[HSE06] CaCu2Si (10-10) (P63/mmc, No. 194), 7.0 Å thick film: calculated energy gap = 0.00 eV
[HISS] Zr2ZnN (Cmcm, No. 63): calculated energy gap = 0.00 eV
[r2SCAN] CaAl2O4 (P21/m, No. 11), Na_{Ca} center, substituted fraction x = 1/4: energy of substitution = 5.13 eV
[DD-RSH-CAM+SOC] PbCd2Te3 (Pmn21): calculated width of the largest electronic gap close to E_F = 1.555 eV, calculated occupied-unoccupied gap = 1.555 eV
[DD-RSH-CAM] A-type Y2O3 (P-3m1), Ag substituting for Y, 1 in 12: calculated width of the largest electronic gap close to E_F = 3.631 eV, calculated occupied-unoccupied gap = 2.714 eV, net spin magnetic moment per cell = 2 μ_B, max. atomic spin moment m_s = 0.538 μ_B [measured: undoped Y2O3 (Ia-3): band gap = 5.6 eV (approximate)]
[PBEsol] Nb2VWC3 (R3m, No. 160), W_{V}^× center, supercell of 28 atoms: density of electronic states g(E) within roughly 0.4 eV on either side of the Fermi level = 0.391 states/eV per atom
[PBEsol] In5P2As2Sb (Cm, No. 8), H_{i}^× center, 30-atom simulation cell, with respect to the elemental phases: E_f = 1.29 eV
[r2SCAN-L] Hf3Si2 (P4/mbm), Sb substituting for Si, 1 in 12 (remark: doubtful: it includes the strain energy of another functional's geometry): energy of substitution = 1.12 eV